B3LYP-D4/C-PCM with no outer waters predicts that [Co(HPO4)(H2O)5]⁺ in aqueous solution (octahedral, singlet, ligand bound by 1 phosphoryl O, protonated at phosphoryl O; ligand, in any protonation state: phosphate) has a bond length from Co to the ligand's phosphoryl O of 1.871 Å, a shortest Co–O(aqua) bond length of 1.915 Å and a longest Co–O(H2O) bond of 1.953 Å.